DFT results

## OsAl intermetallic in #221, gallium diffusion by exchange with a vacancy, on Al's site, paired with a vacancy of Al
PBEsol on r²SCAN geometries results
remark: the same calculation in r2SCAN missed its lab check; an upper bound
diffusion activation energy at constant vacancy concentration: 3.68 eV

## Ni$_2$Si (dinickel silicide) in #62, scandium diffusion by exchange with a vacancy, on Ni's site, paired with a vacancy of Ni, axes b < a < c
PBEsol on r²SCAN geometries results
remark: the same calculation in r2SCAN missed its lab check
diffusion activation energy at constant vacancy concentration: 1.51 eV

## VN in P-6m2, Sn migration by the vacancy mechanism, on V's site, paired with a vacancy of V
optB86b-vdW on r²SCAN geometries results
remark: the same calculation in r2SCAN missed its lab check; a structure wasn't relaxed in its final electronic state
diffusion activation energy at constant vacancy concentration: 2.07 eV

## Ru$_2$Al$_3$ intermetallic in #139, nickel diffusion by exchange with a vacancy, on Al's site, paired with a vacancy of Al
RPBE on r²SCAN geometries results
remark: the same calculation in r2SCAN missed its lab check; an upper bound
diffusion activation energy at constant vacancy concentration: 0.73 eV

## HfB2 in P6/mmm, Os migration by the vacancy mechanism, on Hf's site, paired with a vacancy of Hf
DFT-r2SCAN results
remark: this method missed its lab check; may not be converged with the cell's size; an upper bound
diffusion activation energy at constant vacancy concentration: 4.73 eV

## HfN (hafnium(III) nitride) in #225, gallium diffusion by exchange with a vacancy, on Hf's site, paired with a vacancy of Hf
RPBE on r²SCAN geometries results
remark: the same calculation in r2SCAN missed its lab check
diffusion activation energy at constant vacancy concentration: 2.85 eV

## IrO2 in P42/mnm, Pd migration by the vacancy mechanism, on Ir's site, paired with a vacancy of Ir
RPBE on r²SCAN geometries results
remark: the same calculation in r2SCAN missed its lab check; a structure wasn't relaxed in its final electronic state
diffusion activation energy at constant vacancy concentration: 3.81 eV

## TiTaN$_2$ (titanium tantalum nitride) in #141, V$_\text{N}$-mediated Si$_\text{N}$ diffusion, an ordered alloy
PBEsol on r²SCAN geometries results
remark: the same calculation in r2SCAN missed its lab check
diffusion activation energy at constant vacancy concentration: 1.96 eV

## CuAl$_2$ (copper dialuminide) in #140, cobalt diffusion by exchange with a vacancy, starting from Co on Al's site and a vacancy of Al, whose lowest pair has Co moved to Cu's site
RPBE on r²SCAN geometries results
remark: the same calculation in r2SCAN missed its lab check
diffusion activation energy at constant vacancy concentration: 0.58 eV

## Ta$_2$AlC (tantalum aluminum carbide) in #194, germanium diffusion by exchange with a vacancy, on Al's site, paired with a vacancy of Al
DFT-r2SCAN results
remark: this method missed its lab check
diffusion activation energy at constant vacancy concentration: 0.47 eV

## Ni$_2$Al$_3$ intermetallic in #164, lanthanum diffusion by exchange with a vacancy, on Al's site, paired with a vacancy of Al
DFT-r2SCAN results
remark: this method missed its lab check
diffusion activation energy at constant vacancy concentration: -0.22 eV

## HfC (hafnium(IV) carbide) in #225, silicon diffusion by exchange with a vacancy, on C's site, paired with a vacancy of C
RPBE on r²SCAN geometries results
remark: the same calculation in r2SCAN missed its lab check
diffusion activation energy at constant vacancy concentration: 2.68 eV

## MoC (molybdenum monocarbide) in #187, sodium diffusion by exchange with a vacancy, on Mo's site, paired with a vacancy of Mo
DFT-r2SCAN results
remark: this method missed its lab check
diffusion activation energy at constant vacancy concentration: 2.33 eV

## ZrSi$_2$ (zirconium disilicide) in #63, vanadium diffusion by exchange with a vacancy, on Zr's site, paired with a vacancy of Zr, axes c < a < b
PBEsol on r²SCAN geometries results
remark: the same calculation in r2SCAN missed its lab check; an upper bound
diffusion activation energy at constant vacancy concentration: 4.49 eV

## WC (tungsten monocarbide) in #187, indium diffusion by exchange with a vacancy, on C's site, paired with a vacancy of C
optB86b-vdW on r²SCAN geometries results
remark: the same calculation in r2SCAN missed its lab check; an upper bound
diffusion activation energy at constant vacancy concentration: 2.63 eV

## AuAl$_2$ (gold dialuminide) in #225, molybdenum diffusion by exchange with a vacancy, on Al's site, paired with a vacancy of Al
optB86b-vdW on r²SCAN geometries results
remark: the same calculation in r2SCAN missed its lab check; may not be converged with the cell's size; a moment differs between the k-meshes
diffusion activation energy at constant vacancy concentration: 1.11 eV

## MoP (molybdenum monophosphide) in #187, tantalum diffusion by exchange with a vacancy, on Mo's site, paired with a vacancy of Mo
RPBE on r²SCAN geometries results
remark: the same calculation in r2SCAN missed its lab check; a structure wasn't relaxed in its final electronic state
diffusion activation energy at constant vacancy concentration: 3.87 eV

## NiAl in Pm-3m, Be migration by the vacancy mechanism, on Al's site, paired with a vacancy of Al
optB86b-vdW on r²SCAN geometries results
remark: the same calculation in r2SCAN missed its lab check; an upper bound
diffusion activation energy at constant vacancy concentration: 1.84 eV

## V$_2$AlC (vanadium aluminium carbide) in #194, rhenium diffusion by exchange with a vacancy, on Al's site, paired with a vacancy of Al
DFT-r2SCAN results
remark: this method missed its lab check
diffusion activation energy at constant vacancy concentration: 1.52 eV

## IrAl in Pm-3m, Bi migration by the vacancy mechanism, on Ir's site, paired with a vacancy of Ir
PBEsol on r²SCAN geometries results
remark: the same calculation in r2SCAN missed its lab check; may not be converged with the cell's size; an upper bound
diffusion activation energy at constant vacancy concentration: 3.70 eV

## RuSi (ruthenium monosilicide) in #221, yttrium diffusion by exchange with a vacancy, on Si's site, paired with a vacancy of Si
DFT-r2SCAN results
remark: this method missed its lab check
diffusion activation energy at constant vacancy concentration: 2.65 eV

## TaC (tantalum(IV) carbide) in #225, iridium diffusion by exchange with a vacancy, on Ta's site, paired with a vacancy of Ta
PBEsol on r²SCAN geometries results
remark: the same calculation in r2SCAN missed its lab check
diffusion activation energy at constant vacancy concentration: 4.52 eV

## ZrC (zirconium(IV) carbide) in #225, sodium diffusion by exchange with a vacancy, on Zr's site, paired with a vacancy of Zr
RPBE on r²SCAN geometries results
remark: the same calculation in r2SCAN missed its lab check
diffusion activation energy at constant vacancy concentration: 2.38 eV

## Al$_3$Sc (scandium trialuminide) in #221, antimony diffusion by exchange with a vacancy, on Al's site, paired with a vacancy of Al
RPBE on r²SCAN geometries results
remark: the same calculation in r2SCAN missed its lab check
diffusion activation energy at constant vacancy concentration: 0.60 eV